Calculations on NaCl-type CsCl (at 4 GPa) with PBE yield a calculated electronic band gap of 5.16 eV. When CsCl (Pm-3m) at ambient pressure is measured, the band gap is 8.3 eV.
With LDA, we obtain for In₂GaAlN₄ in P3m1, trigonal a calculated electronic band gap of 0.52 eV.
With HSE06, we obtain for MgSnSeTe in P4/mmm (+1.5% uniaxial strain along [110]) a calculated electronic band gap of 0.00 eV.
With HSE06@PBE, we obtain for T1-phase NaNbO3 in Cmcm a calculated electronic band gap of 3.63 eV. As measured, NaNbO3 (Pbcm) has a band gap of 3.26 eV.
Calculations on In₂Ga₂SSe₃ in P3m1, trigonal ((0001) plane strained biaxially by -3%) with GW (G₀W₀@PBE) yield a calculated electronic band gap of 1.86 eV.
With PW91, we obtain for TiTaNi₃Al₃ in R3m, rhombohedral a calculated electronic band gap of 0.00 eV.
Calculations on BaSrSbCl in P4/mmm with PBEsol yield a calculated electronic band gap of 0.00 eV.
Calculations on CdZn₂Se₃ in Cm, monoclinic (Imm2 configuration) with HSE06@PBE yield a calculated electronic band gap of 1.70 eV.
With HSE06@PBE, we obtain for SnC in P6₃mc, hexagonal a calculated electronic band gap of 1.69 eV.
Calculations on ordered InP₀.₅As₀.₅ in P3m1, trigonal (ordering with P3m1 symmetry, 33% of pairs unlike) with HSE06 yield a calculated electronic band gap of 0.87 eV.
Calculations on SrGaGeH in P3m1, trigonal ((10-10) plane strained biaxially by +1%) with LDA (remark: doubtful: the gap is so narrow that the bands may be crossed or inverted) yield a calculated electronic band gap of 0.13 eV.
Calculations on W4GeSi7 in Pm (+0.8% biaxial strain in the (001) plane) with PBE yield a calculated electronic band gap of 0.00 eV.
Calculations on pyrite-type SnO₂ ((111) plane strained biaxially by -2%) with PBEsol yield a calculated electronic band gap of 0.54 eV. In experiments on SnO2 (P42/mnm), the band gap is 3.7 eV (n-type).
Calculations on cubic TiC (+1.5% biaxial (001) strain at constant perpendicular cell length) with PBEsol yield a calculated electronic band gap of 0.00 eV.
With GW (G₀W₀@PBE), we obtain for SbTaO₄ in Cmmm, orthorhombic a calculated electronic band gap of 1.42 eV. Measurements on SbTaO4 (phase not stated) find a band gap of 3.7 eV (powder).
With PBEsol, we obtain for WGeSi in Cm, monoclinic (-4.5% [010] uniaxial strain, lateral dimensions fixed) a calculated electronic band gap of 0.00 eV.
Calculations on MnIrAl₂ in P4/mmm, tetragonal with PBE yield a calculated electronic band gap of 0.00 eV.
Calculations on In3Al2As5 in I-4m2 (on the lattice of In3Al2P5) with AM05 yield a calculated electronic band gap of 1.00 eV.
Calculations on Mg₂Zn₂S₃Se in P3m1, trigonal ((0001) plane strained biaxially by -1.6%) with HSE06 yield a calculated electronic band gap of 3.04 eV.
With rev-vdW-DF2, we obtain for YNbSe₂Te₂ in P-6m2, hexagonal a calculated electronic band gap of 0.00 eV.
With LDA, we obtain for a 2D sheet of ordered Cd₀.₅Hg₀.₅Cl₂ a calculated electronic band gap of 2.76 eV.
Calculations on AlGa2Sb3 in I-4m2 with GW (G₀W₀@PBE) yield a calculated electronic band gap of 1.07 eV.
Calculations on 4H-SiC ((0001) plane strained biaxially by -1.2%) with r2SCAN yield a calculated electronic band gap of 2.54 eV. When unstrained SiC (4H, P63mc) is measured, the band gap is 3.26 eV (300 K).
With HSE06@PBE, we obtain for cubic LaAlO3 in Pm-3m (+0.75% biaxial strain in the (001) plane) a calculated electronic band gap of 5.02 eV. As measured, unstrained LaAlO3 (perovskite, R-3c) has a band gap of 5.6 eV.